Computed values

rVV10 run on NiPt4U (space group F-43m) (remark: doubtful: the cell and its end members may not have kept one structure) finished: mixing enthalpy with respect to F-43m UPt5 and F-43m UNi5 = 98.04 meV per atom